First-principles data

[RPBE] Si diffusion along the coincidence interface of Rh(111) with N-terminated WC-type TaN(0001), near-coincidence 16:13 cell, rotated through 13.9°, TaN layer under 1.5% and 1.5% in-plane strain (remark: the same calculation in r2SCAN missed its lab check; an idealized interface): Q = E_f + Em along [1̄01] (E_f = 0 if no defect must form) = 1.76 eV, Q = E_f + Em along [12̄1] (E_f = 0 if no defect must form) = 1.76 eV, minimum activation energy over directions, referenced to bulk diffusion = -0.86 eV, activation energy in the easiest direction minus the bulk value, plus the segregation energy = -1.16 eV
[r2SCAN meta-GGA] amorphous In-Ga mixed oxide with a molar In-to-Ga ratio of 1:5, Ga atom (bonded to 5 O; 3.71 Å from the defect) at an O vacancy holding one H (charge -1; as H on metal; the missing O was bonded to 3 Ga; nearest metals Ga at 2.0 Å, Ga at 2.2 Å, Ga at 2.2 Å, Ga at 3.4 Å and In at 3.5 Å) (remark: not checked against measurements; a learned potential made the glass; it may ionize in a larger cell; metals trap two of the electrons, and in HSE06 such forms are almost never as stable as charge +1; without the cell's charged background, about 0.2 eV higher per unit of positive charge; with the core hole its sign may differ): initial-state chemical shift of the Ga 1s binding energy from its mean in the defect-free film = -0.43 eV, change in the atom's initial-state Ga 1s binding energy on introducing the defect = -0.11 eV
[rev-vdW-DF2] inward O transport at the ε-TaN(101̄1) surface terminated by N, most weakly bound atom of a 4.8 atoms/nm² O adlayer (4 per cell), the rest remaining adsorbed, from its most stable subsurface site within 2.15 Å of the surface to its most stable site at a depth of 2.15–4.3 Å (remark: not checked against measurements; metastable, as a structure with another adatom moved lies lower; the saddle leads to a state with a displaced host atom): overall classical barrier height (ZPE excluded) = 2.77 eV, zero-point vibrational energy (ZPVE) correction to the barrier height = -0.04 eV, attempt frequency at 300 °C = 9.5e+12 s⁻¹
[ωB97M-V/C-PCM//B3LYP-D4] Si–H bond cleavage by water, assisted by aqueous NH₃, in Si(SiH₃)₂(OH)-H (a cluster model of Si), 3 additional explicit water molecules, 1 M etchant, associative mechanism (remark: this method missed its lab check): ΔG of the reactant complex vs. separated reactants (25 °C) = 19.8 kJ mol⁻¹, relative Gibbs energy of TS1 (Si-O bond forming and H transfer, 25 °C, separated reactants taken as zero) = 50.0 kJ mol⁻¹, G_rel of the 1st intermediate (adduct, T = 25 °C, referenced to separated reactants) = 45.6 kJ mol⁻¹, ΔG of the second intermediate vs. separated reactants (bond broken, new group bound to the center, 25 °C) = 65.6 kJ mol⁻¹, Gibbs energy ΔG of the post-reactive complex relative to the reactants at infinite separation (25 °C) = -47.2 kJ mol⁻¹
[r²SCAN-D4/SMD//B3LYP-D4] aqueous oxidation of the Si-Si bond of SiH(NH2)2-SiH3 (a cluster model of silicon-rich nitride) by HO2⁻, 3 extra explicit H2O, [etchant] = 1 M, multistep oxidation pathway (remark: this method missed its lab check; the change with temperature is unreliable; probably overstates the barrier, as another protonated group would leave first): log10 of the reaction rate per bond in 1/s from the Eyring equation at 80 °C with 1 M etchant = 7.9
[B3LYP-D4/C-PCM with no outer waters] aqueous-phase [SrBr(H₂O)₆]+, spin singlet, pentagonal-bipyramidal coordination: bond distance d(O–H) for the H with the most positive atomic charge = 0.970 Å, zero-point vibrational energy (ZPVE) = 366.8 kJ mol⁻¹, coordination number of the Sr center = 7
[LAK on r²SCAN geometries] amorphous InGaZnO₄ (a-InGaZnO₄), Zn atom (neighbours O at 1.99, 2.03, 2.06 and 2.08 Å; H at 1.73 Å; nearest metal In at 2.93 Å; 1.73 Å from the defect) at an O vacancy with one H 2.7 Å away (charge -1; as H on metal; the missing O was bonded to 1 In and 2 Zn; the metals nearest to the vacant site are Zn at 1.2 Å, Zn at 1.8 Å, In at 2.3 Å, Ga at 2.9 Å and Ga at 2.9 Å) (remark: such values missed their lab check; a learned potential made the glass; metals trap two of the electrons, and in HSE06 such forms are almost never as stable as charge +1): nuclear quadrupole coupling constant C_Q of ⁶⁷Zn = 20.1 MHz, asymmetry parameter η of the electric field gradient tensor = 0.59
[CCSD(T)//ωB97X-D3(BJ)] the gas-phase dissociative electron attachment e⁻ + SbH2(NEt2) → SbH2 + NEt2⁻ (remark: not checked against measurements): thermochemical onset at 0 K = 1.30 eV
[r²SCAN+rVV10] non-crystalline La₂Si₂O₇, reaction Si-O + H2 → Si-H + H-O of one molecule with one Si-O bond, at one 1.63 Å bond picked for a low transition state, with the attacked Si bonded to 4 O, and the leaving O to 1 Si and 2 La at angles of 99° and 124° to the bond, before the molecule comes (remark: a learned potential made the glass): net charge on the attacked Si by Bader partitioning = 3.20 e, partial charge (Bader) on the leaving O = -1.52 e
[rev-vdW-DF2] CH₃CHI adsorbate on Ir(111) with a preadsorbed Me-amd density of 2.5 nm⁻², 1.61 nm² cell, Me-amd: N,N'-dimethylacetamidinate: smallest bond length between C of the adsorbate and Ir of the surface = 2.03 Å, smallest bond length between I of the adsorbate and Ir of the surface = 2.71 Å, adsorbate C–H bond length = 1.10 Å, d_C–C of the adsorbed species = 1.51 Å, adsorbate C–I bond length = 2.32 Å
[r²SCAN ΔSCF on r²SCAN+rVV10 geometries] bare diamond(100), with symmetric dimers (2×1), N atom (bonded to 2 C) of intact adsorbed pyridine, θ = 0.99 nm⁻² (remark: not checked against measurements): initial-state part of the N 1s shift (relative to N bonded to 2 C in gaseous pyridine) = 0.76 eV
[r²SCAN ΔSCF on r²SCAN+rVV10 geometries] (101̄0) surface of AlN with one NH₂ group bound to each outermost aluminum atom and one hydrogen atom to each outermost nitrogen atom, surface N atom (bonded to 2 H and Al, and to B of the adsorbate; donating 2 H bonds to N; 0.1 Å above the adsorbate-free surface's top heavy atom) beside intact adsorbed BCl3, θ = 1.08 nm⁻² (remark: its lab check passed, but had no case like this): N 1s BE (vs. E_vac of the adsorbate-free surface, one-point calibration to experiment) = 403.74 eV, N 1s binding energy shift relative to the substrate peak = 2.87 eV, N 1s XPS shift due to initial-state effects, measured from the substrate's own peak = 1.90 eV, relaxation contribution to the N 1s chemical shift with respect to the substrate peak = 0.97 eV